DFT results

formula & symmetry & system & method & outer atoms move out from slab middle (Sc) [Å] \\
\hline
scandium oxide (Sc6O) & No. 162 & (2-1-11) slab, terminated by 3 Sc over O & r2SCAN & -0.11 \\